Sr3Ga8 in C2/m, No. 12 was studied in r2SCAN meta-GGA, where its density of states within about 0.4 eV of the Fermi level equals 0.343 states/eV per atom.